Relaxed structures from a DFT study of Cu on Ga's site at the threading edge (a-type) dislocation in GaN (P63mc)

They can include metastable forms and reference structures, such as a clean host or a free molecule. Learned potentials proposed many of the starting structures, and made any amorphous part.

The defect in the dipole's cell (CuGa339N340, charge -2), relaxed in r2SCAN:
680
Lattice="27.1075 0 -0.0001 1.6682 27.6389 -0.0003 0 0 10.3674" pbc="T T T"
Ga 12.712 0.486 0
Ga 5.934 0.69 -0.001
Ga 9.309 0.669 0
Ga 11.089 3.272 -0.001
Ga 7.627 3.457 0
Ga 18.028 8.423 0.001
Ga 21.16 8.375 0
Ga 24.297 8.42 -0.001
Ga 14.939 8.559 0.002
Ga 27.401 8.555 0
Ga 3.312 8.773 -0.001
Ga 11.928 8.767 0.001
Ga 19.626 11.165 -0.001
Ga 16.587 11.304 0.001
Ga 13.599 11.522 -0.001
Ga 12.199 14.512 0
Ga 6.081 14.647 -0.001
Ga 9.159 14.65 0
Ga 13.778 17.248 0
Ga 4.516 17.374 -0.001
Ga 7.618 17.428 0.001
Ga 10.718 17.384 0.003
Ga 15.478 19.971 0.001
Ga 12.357 20.106 0.001
Ga 9.2 20.175 0.001
Ga 21.099 22.248 0
Ga 24.701 22.507 0.02
Cu 21.167 19.307 0.328
N 18.026 8.428 1.95
N 21.159 8.376 1.949
N 24.299 8.422 1.948
N 27.407 8.564 1.947
N 3.323 8.792 1.94
N 11.918 8.788 1.942
N 6.14 9.192 1.893
N 9.101 9.184 1.895
N 19.629 11.173 1.939
N 22.698 11.163 1.938
N 16.595 11.321 1.943
N 25.746 11.291 1.939
N 1.632 11.528 1.94
N 13.605 11.54 1.943
N 4.567 11.826 1.926
N 10.674 11.826 1.929
N 7.622 11.944 1.923
N 21.163 13.908 1.923
N 24.186 14.001 1.926
N 18.163 14.057 1.933
N 15.187 14.3 1.94
N 27.157 14.271 1.936
N 3.028 14.519 1.936
N 12.21 14.531 1.939
N 6.078 14.659 1.936
N 9.165 14.662 1.938
N 22.652 16.658 1.887
N 19.715 16.774 1.912
N 25.577 17.007 1.928
N 16.769 17.054 1.933
N 1.464 17.238 1.936
N 13.773 17.263 1.943
N 4.52 17.381 1.941
N 7.62 17.433 1.943
N 10.719 17.393 1.944
N 23.906 19.717 1.916
N 18.45 19.792 1.924
N 26.905 19.946 1.928
N 15.436 19.985 1.942
N 2.889 20.082 1.939
N 12.342 20.111 1.947
N 6.036 20.164 1.946
N 9.198 20.174 1.949
N 24.784 22.499 1.937
N 28.132 22.692 1.945
N 19.475 0.171 1.965
N 22.828 0.201 1.961
N 16.111 0.27 1.966
N 26.23 0.344 1.96
N 2.531 0.515 1.963
N 12.71 0.461 1.967
N 5.935 0.67 1.97
N 9.307 0.651 1.971
N 17.834 2.921 1.963
N 21.148 2.888 1.961
N 24.478 2.943 1.961
N 14.49 3.043 1.965
N 0.746 3.08 1.962
N 11.088 3.244 1.971
N 4.163 3.269 1.969
N 7.628 3.449 1.983
N 19.525 5.625 1.958
N 22.785 5.627 1.957
N 16.261 5.702 1.961
N 26.066 5.709 1.959
N 2.284 5.871 1.964
N 12.958 5.859 1.966
N 5.699 6.145 1.976
N 9.555 6.132 1.977
N 14.934 8.573 1.95
N 21.009 22.362 1.965
N 17.534 22.555 1.96
N 4.332 22.829 1.951
N 14.176 22.755 1.957
N 7.613 22.892 1.955
N 10.885 22.867 1.957
N 19.416 25.131 1.969
N 22.83 25.076 1.964
N 15.996 25.328 1.964
N 26.276 25.254 1.957
N 2.571 25.422 1.955
N 12.614 25.516 1.963
N 5.939 25.561 1.96
N 9.275 25.599 1.963
N 21.271 19.688 2.23
Ga 19.486 2.015 2.591
Ga 22.82 2.04 2.589
Ga 16.142 2.112 2.592
Ga 26.191 2.173 2.591
Ga 12.754 2.302 2.595
Ga 2.487 2.351 2.594
Ga 5.92 2.528 2.598
Ga 9.329 2.51 2.599
Ga 21.154 4.727 2.592
Ga 17.876 4.761 2.593
Ga 24.441 4.78 2.591
Ga 0.657 4.912 2.592
Ga 14.575 4.882 2.593
Ga 4.05 5.105 2.598
Ga 11.2 5.084 2.599
Ga 7.633 5.314 2.637
Ga 16.432 7.542 2.596
Ga 19.577 7.465 2.594
Ga 22.742 7.467 2.593
Ga 25.899 7.547 2.594
Ga 1.903 7.694 2.595
Ga 13.336 7.686 2.597
Ga 4.916 7.908 2.596
Ga 10.326 7.898 2.598
Ga 21.162 10.213 2.592
Ga 18.073 10.268 2.594
Ga 24.256 10.26 2.592
Ga 15.032 10.419 2.595
Ga 27.313 10.406 2.593
Ga 3.2 10.635 2.59
Ga 12.041 10.634 2.592
Ga 6.119 10.984 2.591
Ga 9.122 10.979 2.592
Ga 19.629 13.003 2.588
Ga 22.698 12.992 2.586
Ga 25.74 13.129 2.587
Ga 16.611 13.165 2.59
Ga 1.61 13.377 2.587
Ga 13.631 13.391 2.59
Ga 4.584 13.641 2.592
Ga 10.657 13.642 2.594
Ga 7.621 13.747 2.593
Ga 21.158 15.723 2.569
Ga 24.199 15.826 2.57
Ga 18.17 15.897 2.574
Ga 27.136 16.123 2.581
Ga 15.216 16.152 2.587
Ga 3.023 16.351 2.589
Ga 12.216 16.363 2.593
Ga 6.079 16.481 2.592
Ga 9.161 16.484 2.594
Ga 22.632 18.433 2.552
Ga 19.793 18.599 2.575
Ga 16.893 18.904 2.577
Ga 25.46 18.866 2.567
Ga 1.368 19.078 2.581
Ga 13.861 19.102 2.59
Ga 4.475 19.213 2.587
Ga 10.757 19.225 2.592
Ga 7.617 19.264 2.59
Ga 22.61 21.156 2.599
Ga 19.203 21.51 2.568
Ga 26.466 21.749 2.551
Ga 15.802 21.791 2.577
Ga 2.701 21.907 2.576
Ga 12.504 21.938 2.585
Ga 5.982 21.995 2.585
Ga 9.241 22.006 2.588
Ga 21.117 24.187 2.577
Ga 24.588 24.272 2.565
Ga 17.666 24.378 2.582
Ga 28.006 24.511 2.574
Ga 14.268 24.585 2.587
Ga 4.277 24.66 2.583
Ga 7.611 24.727 2.588
Ga 10.928 24.703 2.589
Ga 22.825 26.925 2.583
Ga 19.446 26.975 2.587
Ga 26.223 27.072 2.586
Ga 16.045 27.164 2.59
Ga 2.525 27.25 2.588
Ga 5.925 27.402 2.59
Ga 9.285 27.445 2.592
Ga 12.645 27.358 2.592
Ga 7.618 8.463 2.723
N 21.155 4.744 4.55
N 24.441 4.8 4.549
N 16.438 7.535 4.541
N 19.579 7.463 4.542
N 22.741 7.467 4.541
N 25.893 7.543 4.539
N 1.886 7.682 4.535
N 13.353 7.671 4.537
N 4.881 7.881 4.526
N 10.36 7.87 4.528
N 7.618 8.165 4.515
N 18.065 10.248 4.535
N 21.161 10.199 4.534
N 24.264 10.243 4.533
N 15.019 10.392 4.536
N 27.324 10.383 4.533
N 3.212 10.612 4.531
N 12.029 10.61 4.534
N 6.135 10.939 4.51
N 9.106 10.933 4.511
N 19.616 12.973 4.525
N 22.707 12.965 4.523
N 16.581 13.124 4.529
N 25.764 13.097 4.525
N 1.632 13.35 4.53
N 13.608 13.362 4.534
N 4.602 13.615 4.525
N 10.639 13.615 4.528
N 7.621 13.723 4.523
N 21.158 15.678 4.498
N 18.116 15.826 4.507
N 24.23 15.779 4.502
N 15.19 16.12 4.532
N 27.155 16.092 4.525
N 3.039 16.329 4.53
N 12.198 16.341 4.535
N 6.085 16.465 4.532
N 9.155 16.468 4.534
N 22.684 18.374 4.48
N 19.671 18.452 4.489
N 25.466 18.827 4.512
N 16.87 18.873 4.522
N 1.375 19.058 4.53
N 13.85 19.084 4.539
N 4.479 19.206 4.537
N 10.752 19.217 4.541
N 7.617 19.259 4.54
N 26.475 21.75 4.536
N 2.701 21.918 4.542
N 12.501 21.947 4.549
N 5.983 22.006 4.546
N 9.241 22.015 4.548
N 24.581 24.352 4.541
N 28.012 24.548 4.542
N 4.282 24.688 4.548
N 19.484 2.044 4.555
N 16.139 2.139 4.557
N 22.823 2.07 4.553
N 26.193 2.206 4.553
N 12.75 2.334 4.561
N 2.49 2.386 4.558
N 9.325 2.534 4.57
N 5.923 2.553 4.569
N 17.878 4.777 4.551
N 0.653 4.934 4.552
N 14.579 4.899 4.554
N 4.046 5.131 4.561
N 11.202 5.108 4.563
N 7.631 5.326 4.596
N 22.975 21.447 4.554
N 19.184 21.539 4.559
N 15.796 21.8 4.55
N 21.117 24.195 4.565
N 17.66 24.419 4.553
N 14.263 24.614 4.553
N 7.613 24.749 4.551
N 10.925 24.725 4.553
N 19.444 27.003 4.559
N 22.821 26.965 4.555
N 26.225 27.111 4.552
N 16.038 27.201 4.558
N 2.53 27.288 4.552
N 5.93 27.433 4.557
N 12.639 27.389 4.559
N 9.284 27.47 4.559
Ga 24.663 22.491 5.131
Ga 19.475 0.187 5.18
Ga 22.828 0.218 5.179
Ga 16.114 0.286 5.183
Ga 26.223 0.364 5.18
Ga 2.528 0.543 5.182
Ga 12.713 0.485 5.184
Ga 5.934 0.689 5.183
Ga 9.308 0.669 5.184
Ga 17.836 2.937 5.182
Ga 21.15 2.903 5.181
Ga 24.477 2.963 5.181
Ga 0.741 3.105 5.181
Ga 14.493 3.063 5.183
Ga 4.161 3.299 5.182
Ga 11.089 3.272 5.183
Ga 7.627 3.457 5.184
Ga 19.528 5.633 5.182
Ga 22.784 5.637 5.181
Ga 16.268 5.709 5.181
Ga 26.06 5.721 5.179
Ga 2.275 5.882 5.175
Ga 12.967 5.866 5.176
Ga 5.699 6.172 5.173
Ga 9.553 6.155 5.173
Ga 18.028 8.423 5.185
Ga 21.16 8.376 5.184
Ga 24.297 8.419 5.183
Ga 14.939 8.558 5.185
Ga 27.401 8.553 5.184
Ga 3.312 8.772 5.183
Ga 11.928 8.766 5.185
Ga 6.17 9.136 5.163
Ga 9.07 9.127 5.165
Ga 19.626 11.164 5.184
Ga 22.701 11.156 5.183
Ga 16.585 11.301 5.184
Ga 25.755 11.279 5.183
Ga 1.639 11.511 5.18
Ga 13.597 11.52 5.183
Ga 4.584 11.801 5.178
Ga 10.655 11.799 5.18
Ga 7.622 11.922 5.178
Ga 21.163 13.895 5.179
Ga 18.141 14.024 5.181
Ga 24.201 13.986 5.18
Ga 15.176 14.28 5.181
Ga 27.167 14.257 5.177
Ga 3.039 14.502 5.181
Ga 12.197 14.511 5.184
Ga 6.082 14.647 5.183
Ga 9.158 14.649 5.184
Ga 22.671 16.618 5.184
Ga 19.675 16.673 5.18
Ga 16.768 17.034 5.179
Ga 25.572 16.995 5.17
Ga 1.46 17.225 5.179
Ga 13.77 17.245 5.185
Ga 4.519 17.374 5.183
Ga 7.618 17.428 5.185
Ga 10.715 17.384 5.187
Ga 21.198 19.164 5.249
Ga 23.856 19.694 5.182
Ga 18.479 19.755 5.188
Ga 26.862 19.933 5.174
Ga 15.46 19.968 5.185
Ga 2.867 20.082 5.179
Ga 12.352 20.106 5.186
Ga 6.028 20.167 5.183
Ga 9.199 20.175 5.185
Ga 21.101 22.308 5.233
Ga 17.563 22.567 5.18
Ga 28.087 22.706 5.167
Ga 4.315 22.845 5.177
Ga 14.193 22.766 5.18
Ga 7.609 22.905 5.181
Ga 10.891 22.879 5.182
Ga 19.43 25.131 5.183
Ga 22.828 25.091 5.176
Ga 16.007 25.347 5.182
Ga 26.253 25.256 5.171
Ga 2.557 25.444 5.176
Ga 12.619 25.534 5.182
Ga 5.935 25.581 5.18
Ga 9.276 25.616 5.182
N 21.194 19.505 7.03
N 19.474 0.171 7.147
N 22.828 0.198 7.146
N 26.227 0.337 7.144
N 2.53 0.514 7.147
N 17.834 2.921 7.146
N 21.149 2.887 7.145
N 24.478 2.942 7.144
N 14.491 3.042 7.149
N 0.745 3.078 7.146
N 19.525 5.624 7.142
N 22.785 5.627 7.141
N 16.261 5.702 7.145
N 26.066 5.709 7.143
N 2.284 5.871 7.148
N 12.958 5.858 7.15
N 18.026 8.428 7.134
N 21.16 8.376 7.132
N 24.299 8.422 7.132
N 14.933 8.571 7.134
N 27.406 8.564 7.131
N 3.322 8.792 7.124
N 11.917 8.787 7.126
N 6.14 9.192 7.077
N 9.101 9.184 7.078
N 19.629 11.172 7.123
N 22.698 11.164 7.122
N 16.593 11.316 7.127
N 25.745 11.294 7.123
N 1.631 11.529 7.124
N 13.604 11.54 7.127
N 4.566 11.826 7.11
N 10.673 11.826 7.112
N 7.622 11.944 7.107
N 21.165 13.909 7.106
N 18.155 14.046 7.116
N 24.185 14.009 7.111
N 15.186 14.299 7.125
N 27.155 14.273 7.119
N 3.026 14.52 7.119
N 12.209 14.531 7.123
N 6.077 14.659 7.12
N 9.164 14.662 7.121
N 19.695 16.726 7.087
N 22.649 16.678 7.086
N 25.571 17.01 7.11
N 16.769 17.053 7.12
N 1.46 17.238 7.12
N 13.771 17.263 7.126
N 4.518 17.382 7.125
N 7.619 17.434 7.127
N 10.718 17.393 7.128
N 23.907 19.746 7.097
N 18.437 19.796 7.106
N 26.888 19.937 7.112
N 15.438 19.98 7.126
N 2.881 20.082 7.123
N 12.342 20.11 7.131
N 6.033 20.164 7.13
N 9.197 20.174 7.132
N 24.704 22.49 7.107
N 17.541 22.557 7.14
N 28.111 22.689 7.126
N 4.325 22.828 7.134
N 14.178 22.754 7.14
N 7.61 22.891 7.139
N 10.885 22.867 7.14
N 22.829 25.08 7.147
N 26.266 25.237 7.136
N 15.998 25.327 7.147
N 2.566 25.418 7.138
N 12.615 25.515 7.147
N 5.937 25.56 7.143
N 9.274 25.598 7.147
N 16.112 0.267 7.15
N 12.711 0.46 7.151
N 5.935 0.67 7.154
N 9.307 0.65 7.155
N 11.088 3.243 7.154
N 4.162 3.268 7.152
N 7.628 3.448 7.167
N 5.699 6.145 7.16
N 9.554 6.132 7.161
N 21.092 22.326 7.183
N 19.421 25.121 7.153
Ga 26.468 21.736 7.743
Ga 19.485 2.015 7.775
Ga 22.82 2.039 7.774
Ga 16.142 2.11 7.776
Ga 26.19 2.17 7.775
Ga 2.487 2.35 7.778
Ga 12.754 2.302 7.779
Ga 5.92 2.527 7.782
Ga 9.329 2.509 7.783
Ga 21.154 4.726 7.776
Ga 17.876 4.761 7.776
Ga 24.441 4.779 7.775
Ga 0.656 4.911 7.776
Ga 14.575 4.881 7.777
Ga 4.049 5.104 7.781
Ga 11.2 5.083 7.782
Ga 7.633 5.314 7.82
Ga 16.432 7.541 7.779
Ga 19.578 7.465 7.778
Ga 22.742 7.467 7.777
Ga 25.899 7.547 7.778
Ga 1.903 7.694 7.779
Ga 13.336 7.685 7.781
Ga 4.916 7.908 7.78
Ga 10.325 7.898 7.781
Ga 21.162 10.213 7.776
Ga 18.073 10.267 7.778
Ga 24.256 10.261 7.777
Ga 15.03 10.417 7.779
Ga 27.312 10.407 7.777
Ga 3.2 10.635 7.774
Ga 12.04 10.634 7.776
Ga 6.119 10.984 7.775
Ga 9.122 10.979 7.776
Ga 19.629 13.003 7.773
Ga 22.698 12.994 7.771
Ga 25.736 13.133 7.773
Ga 16.606 13.158 7.777
Ga 1.608 13.378 7.772
Ga 13.63 13.391 7.775
Ga 4.583 13.641 7.776
Ga 10.656 13.642 7.778
Ga 7.621 13.747 7.777
Ga 21.16 15.726 7.769
Ga 24.187 15.838 7.773
Ga 18.16 15.88 7.78
Ga 27.13 16.125 7.768
Ga 15.214 16.152 7.774
Ga 3.02 16.352 7.774
Ga 12.215 16.363 7.778
Ga 6.077 16.481 7.776
Ga 9.16 16.484 7.778
Ga 22.59 18.501 7.765
Ga 19.767 18.558 7.766
Ga 16.894 18.904 7.79
Ga 25.446 18.856 7.783
Ga 1.361 19.077 7.77
Ga 13.861 19.101 7.777
Ga 4.471 19.214 7.772
Ga 10.757 19.225 7.776
Ga 7.616 19.264 7.774
Ga 23.05 21.427 7.756
Ga 19.207 21.506 7.754
Ga 15.805 21.788 7.762
Ga 2.694 21.905 7.761
Ga 12.504 21.937 7.77
Ga 5.979 21.994 7.769
Ga 9.241 22.006 7.771
Ga 21.121 24.175 7.777
Ga 24.585 24.303 7.759
Ga 17.667 24.378 7.771
Ga 28.006 24.509 7.763
Ga 14.269 24.584 7.771
Ga 4.276 24.659 7.768
Ga 7.611 24.727 7.772
Ga 10.928 24.703 7.773
Ga 22.821 26.929 7.771
Ga 19.449 26.97 7.773
Ga 26.221 27.067 7.769
Ga 2.524 27.248 7.772
Ga 16.045 27.163 7.775
Ga 5.924 27.401 7.774
Ga 9.285 27.445 7.776
Ga 12.645 27.358 7.776
Ga 7.618 8.463 7.907
N 22.615 18.416 9.624
N 19.725 18.469 9.628
N 19.484 2.043 9.739
N 16.139 2.138 9.741
N 22.823 2.07 9.737
N 26.194 2.208 9.736
N 12.749 2.335 9.745
N 2.491 2.386 9.742
N 21.155 4.743 9.733
N 17.878 4.777 9.735
N 24.441 4.8 9.733
N 0.653 4.935 9.735
N 14.579 4.899 9.738
N 4.046 5.132 9.745
N 11.202 5.108 9.747
N 16.438 7.535 9.725
N 19.579 7.463 9.725
N 22.742 7.466 9.724
N 25.893 7.544 9.722
N 1.885 7.683 9.718
N 13.354 7.672 9.721
N 4.881 7.882 9.71
N 10.36 7.871 9.712
N 7.618 8.166 9.699
N 18.065 10.248 9.719
N 21.161 10.198 9.718
N 24.263 10.243 9.717
N 15.021 10.393 9.721
N 27.323 10.385 9.717
N 3.211 10.614 9.715
N 12.03 10.611 9.717
N 6.135 10.94 9.693
N 9.107 10.934 9.695
N 19.619 12.972 9.708
N 22.705 12.964 9.707
N 16.586 13.127 9.715
N 25.758 13.101 9.71
N 1.628 13.352 9.715
N 13.612 13.364 9.719
N 4.6 13.615 9.709
N 10.64 13.616 9.712
N 7.621 13.724 9.707
N 21.157 15.675 9.688
N 18.137 15.834 9.708
N 24.213 15.789 9.697
N 15.2 16.125 9.717
N 27.145 16.098 9.71
N 3.035 16.331 9.715
N 12.202 16.342 9.72
N 6.084 16.466 9.716
N 9.156 16.469 9.718
N 25.438 18.843 9.713
N 16.893 18.889 9.724
N 1.368 19.061 9.715
N 13.857 19.087 9.724
N 4.477 19.206 9.72
N 10.754 19.217 9.725
N 7.618 19.259 9.723
N 23.069 21.523 9.726
N 19.172 21.571 9.724
N 15.793 21.807 9.732
N 26.492 21.758 9.708
N 2.705 21.919 9.723
N 12.501 21.948 9.733
N 5.984 22.006 9.729
N 9.241 22.015 9.731
N 17.657 24.424 9.74
N 24.595 24.365 9.724
N 14.261 24.616 9.737
N 28.016 24.551 9.727
N 4.284 24.688 9.732
N 7.614 24.749 9.735
N 10.925 24.725 9.737
N 19.446 27 9.743
N 22.82 26.963 9.741
N 26.229 27.115 9.733
N 16.037 27.202 9.741
N 2.532 27.29 9.735
N 5.93 27.433 9.74
N 12.639 27.389 9.743
N 9.284 27.471 9.743
N 9.325 2.535 9.753
N 5.923 2.553 9.752
N 7.631 5.326 9.779
N 21.12 24.185 9.751
Ga 6.17 9.137 10.347
Ga 9.07 9.128 10.348
Ga 22.642 16.7 10.324
Ga 19.711 16.751 10.343
Ga 19.476 0.185 10.365
Ga 22.828 0.216 10.362
Ga 16.116 0.285 10.366
Ga 26.224 0.367 10.364
Ga 2.528 0.544 10.365
Ga 17.836 2.936 10.366
Ga 21.15 2.903 10.365
Ga 24.477 2.963 10.364
Ga 0.742 3.106 10.365
Ga 14.493 3.063 10.366
Ga 4.161 3.3 10.366
Ga 19.528 5.633 10.365
Ga 22.784 5.637 10.365
Ga 16.268 5.709 10.364
Ga 26.06 5.721 10.363
Ga 2.275 5.883 10.359
Ga 12.968 5.866 10.36
Ga 5.7 6.172 10.356
Ga 9.554 6.156 10.357
Ga 22.701 11.158 10.366
Ga 25.752 11.283 10.365
Ga 1.637 11.513 10.364
Ga 4.583 11.801 10.362
Ga 10.656 11.8 10.364
Ga 7.622 11.922 10.362
Ga 21.164 13.903 10.36
Ga 18.151 14.035 10.364
Ga 24.192 13.999 10.36
Ga 15.181 14.285 10.363
Ga 27.161 14.262 10.359
Ga 3.037 14.504 10.365
Ga 16.788 17.047 10.355
Ga 25.553 17.011 10.351
Ga 1.453 17.228 10.362
Ga 18.591 19.749 10.357
Ga 23.739 19.703 10.364
Ga 26.843 19.937 10.358
Ga 2.863 20.082 10.362
Ga 6.028 20.166 10.366
Ga 17.562 22.565 10.36
Ga 28.094 22.707 10.355
Ga 4.317 22.845 10.361
Ga 14.193 22.767 10.363
Ga 7.61 22.905 10.365
Ga 10.891 22.879 10.365
Ga 19.435 25.123 10.365
Ga 22.83 25.08 10.36
Ga 16.006 25.349 10.366
Ga 26.256 25.263 10.364
Ga 2.559 25.446 10.362
Ga 12.619 25.535 10.366
Ga 5.935 25.582 10.364
Ga 9.276 25.617 10.366
